First-principles data

crystal; space group; case; theory; bandgap of the input band structure (HSE06 with SOC) [eV]
ordered K0.5Na0.5AlSb4; P2_1/m; -; r²SCAN's bands fitted to HSE06's (with spin-orbit coupling); 0.66
WZnN2; P6_3/mmc; -; r²SCAN's bands fitted to HSE06's (with spin-orbit coupling); 0.95
ordered ZnGe0.5Si0.5As2; I-4; temperature: 300, bands: hse06, carriers: electrons, doping: 19; r²SCAN's bands fitted to HSE06's (with spin-orbit coupling); 1.35
Ba2SiAs4; I-42d; temperature: 300, bands: hse06, carriers: electrons, doping: 19; r²SCAN's bands fitted to HSE06's (with spin-orbit coupling); 1.22